Simulation summary

Within optB88-vdW//rev-vdW-DF2, CNH$_{2}$* dissociation into NH$_{2}$* and C* on Ru(0001) (remark: the same calculation in rev-vdW-DF2 missed its lab check) is found to have an activation barrier from the adsorbed reactant of 1.35 eV.